First-principles data

| formula | symmetry | case | method | remark | result |
|---|---|---|---|---|---|
| β-TiBr$_3$ | - | under an applied pressure of 2 GPa | PBEsol+DMFT | - | largest persistent d-electron local moment in the paramagnet 0.419 μB; maximum equal-time d-shell moment 1.438 μB; quasiparticle mass renormalization 1.430 |
| GeTiS2Se2 | P3m1, trigonal | - | PBEsol+DMFT | - | largest persistent d-electron local moment in the paramagnet 0.019 μB; maximum equal-time d-shell moment 1.457 μB; quasiparticle mass renormalization 1.044 |
| tetragonal YCo$_2$Si$_2$ | No. 139 | - | PBEsol+DMFT | - | largest persistent d-electron local moment in the paramagnet 0.136 μB; maximum equal-time d-shell moment 1.374 μB; quasiparticle mass renormalization 1.247 |
| orthorhombic Co$_2$C | No. 58 | -2.4% uniaxial strain parallel to [100] | PBEsol+DMFT | - | largest persistent d-electron local moment in the paramagnet 0.199 μB; maximum equal-time d-shell moment 1.449 μB; quasiparticle mass renormalization 1.484 |
| rhombohedral CoZn$_5$ | No. 155 | - | PBEsol+DMFT | - | largest persistent d-electron local moment in the paramagnet 0.223 μB; maximum equal-time d-shell moment 1.308 μB; quasiparticle mass renormalization 1.341 |
| Y2RuZn2 | I4/mmm | - | PBEsol+DMFT | - | largest persistent d-electron local moment in the paramagnet 0.049 μB; maximum equal-time d-shell moment 1.450 μB; quasiparticle mass renormalization 1.041 |
| K2MnCl4Br2 | I4/mmm | +1.2% biaxial strain in the (001) plane | PBEsol+DMFT | - | largest persistent d-electron local moment in the paramagnet 3.301 μB; maximum equal-time d-shell moment 3.508 μB |
| cubic Ni$_3$Si | No. 221 | - | PBEsol+DMFT | - | largest persistent d-electron local moment in the paramagnet 0.071 μB; maximum equal-time d-shell moment 1.002 μB; quasiparticle mass renormalization 1.479 |
| cubic ordered Mo$_{0.75}$W$_{0.25}$ | No. 225 | - | PBEsol+DMFT | - | largest persistent d-electron local moment in the paramagnet 0.081 μB; maximum equal-time d-shell moment 1.746 μB; quasiparticle mass renormalization 1.073 |
| rhombohedral NiPbF$_6$ | No. 148 | - | PBEsol+DMFT | - | largest persistent d-electron local moment in the paramagnet 1.886 μB; maximum equal-time d-shell moment 1.918 μB |
| monoclinic PtMnS$_4$ | No. 10 | - | PBEsol+DMFT | not the ground state | largest persistent d-electron local moment in the paramagnet 3.240 μB; maximum equal-time d-shell moment 3.463 μB |
| orthorhombic Ta$_2$CuRuNi$_2$Ga$_2$ | No. 21 | - | PBEsol+DMFT | - | largest persistent d-electron local moment in the paramagnet 0.096 μB; maximum equal-time d-shell moment 1.470 μB; quasiparticle mass renormalization 1.170 |